DFT results

Q: What does r²SCAN+rVV10 give for the AuBaCu(10-12) surface (P63/mmc)?
A: The E_surf is 0.7 J/m2.

Task: estimate the r²SCAN result for the PPd6(001) surface (I4/mmm).
Answer: E_surf 1.5 J/m2

Task: estimate the PBE result for the (110) surface of La2AgAu (Fm-3m).
Answer: E_surf 0.7 J/m2

Task: estimate the r²SCAN result for the GeN12Si10(321) surface (I-43m) (remark: may be polar).
Answer: E_surf 2.8 J/m2

Task: estimate the r²SCAN result for the BeLiN(0001) surface (R-3m).
Answer: E_surf 0.4 J/m2

Task: estimate the r²SCAN+rVV10 result for the CaCs2I4(100) surface (I4/mmm).
Answer: E_surf 0.2 J/m2

Q: What does r²SCAN give for the B2 AuCd(110) surface?
A: The E_surf is 0.8 J/m2.

Task: estimate the r²SCAN+rVV10 result for the Cl6K2Ti(0001) surface (P-31m).
Answer: E_surf 0.1 J/m2

Q: What does r²SCAN give for the BCRhTh(111) surface (P4/nmm)?
A: The E_surf is 1.6 J/m2.

Task: estimate the r²SCAN result for the CaGe2Sc(001) surface (P21/m).
Answer: E_surf 0.8 J/m2

Q: What does r²SCAN give for the BOs3Pa(110) surface (Pm-3m)?
A: The E_surf is 2.7 J/m2.

Q: What does r²SCAN give for the AuBaGa(101) surface (Pnma)?
A: The E_surf is 0.4 J/m2.

Q: What does PBE give for the BaBeSi(10-11) surface (P63/mmc)?
A: The E_surf is 0.7 J/m2.

Q: What does r²SCAN give for the LiPaRh2(331) surface (Fm-3m)?
A: The E_surf is 1.1 J/m2.

Task: estimate the PBE result for the Cu3Au-type Ir3Zr(111) surface.
Answer: E_surf 2.4 J/m2

Task: estimate the r²SCAN+rVV10 result for the C2K(0001) surface (P63/mmc).
Answer: E_surf 0.2 J/m2

Q: What does r²SCAN+rVV10 give for the AlBiKPd2(001) surface (I4/mmm)?
A: The E_surf is 0.2 J/m2.

Task: estimate the r²SCAN result for the AcPt2Si2(10-1) surface (C2/m).
Answer: E_surf 1.2 J/m2

Q: What does r²SCAN+rVV10 give for the antifluorite Be2C(111) surface?
A: The E_surf is 1.7 J/m2.

Task: estimate the r²SCAN result for the AsCa6GaO2(110) surface (Fm-3m).
Answer: E_surf 0.8 J/m2

Task: estimate the PBE result for the CsLi2Pt3(10-10) surface (P6/mmm).
Answer: E_surf 0.6 J/m2

Task: estimate the r²SCAN+rVV10 result for the Ba3Ir4Sn4(211) surface (I-43m).
Answer: E_surf 1.1 J/m2

Task: estimate the r²SCAN result for the Ba2PdPt2(010) surface (Cmce).
Answer: E_surf 0.6 J/m2

Q: What does PBE give for the Be2CuNi(110) surface (Fm-3m) (no spin)?
A: The E_surf is 1.9 J/m2.